Computed values

Crystal  Space group  Method  Plasma energy ħω_p [eV]  Root-mean-square Fermi velocity [×10⁵ m/s]  Product of resistivity and mean free path [×10⁻¹⁶ Ω m²]  Smallest intraband plasma frequency [eV]  Largest principal plasma frequency [eV]  Electrical resistivity times electron mean free path (ρ·λ) for transport along the best axis [×10⁻¹⁶ Ω m²]
tetragonal PdTi$_{2}$Si$_{2}$  #127  r2SCAN  2.21  2.34  26.2  1.99  2.32  22.6
Sc5Si2As  I4/mcm  r2SCAN  2.21  2.23  24.5  1.73  2.41  21.0
ZnV$_{2}$C MAX phase  -  r2SCAN  2.21  2.31  25.2  2.16  2.24  24.0
Zr6AgBi2  P-62m  r2SCAN  2.81  3.00  19.4  1.57  4.33  8.46